First-principles data

With optB88-vdW//rev-vdW-DF2, we obtain for (CH3)3CNH2* on Ru(0001) at an acac precoverage of 2.5 nm⁻² (1.59 nm² cell, acac: acetylacetonate) (remark: the same calculation in rev-vdW-DF2 missed its lab check on clean surfaces; the clean surface's cell may differ in width) a shift in adsorption energy vs. the clean surface (positive if weaker) of 0.45 eV.

Calculations on MoO2Cl2 adsorbed on Mo(321) with an O precoverage of 10.8 nm⁻² (1.11 nm² cell) with rev-vdW-DF2 (remark: this method missed its lab check on clean surfaces; the layer rearranges into a higher form than its reference, and a lower one may exist; an adsorbed state may be short-lived; it may split as it lands) yield a shift in adsorption energy vs. the clean surface (positive if weaker) of 3.54 eV.

With RPBE//rev-vdW-DF2, we obtain for Rh(CH3C(O)CHC(CH2)O)(acac)2 adsorbed on Rh(111) precovered with 15.9 Si per nm² (1.57 nm² cell, acac: acetylacetonate) (remark: the same calculation in rev-vdW-DF2 missed its lab check on clean surfaces; it binds differently on the clean surface) a shift in adsorption energy vs. the clean surface (positive if weaker) of -0.48 eV.

Calculations on Ir(MeCp)(cod) adsorbed on Ir(111) precovered with 5.6 NH per nm² (1.61 nm² cell, cod: 1,5-cyclooctadiene) with r²SCAN+rVV10//rev-vdW-DF2 (remark: the same calculation in rev-vdW-DF2 missed its lab check on clean surfaces; the layer has a lower arrangement that the search missed; the search may have missed a lower arrangement of the layer; it binds differently on the clean surface) yield a shift in adsorption energy vs. the clean surface (positive if weaker) of 0.31 eV.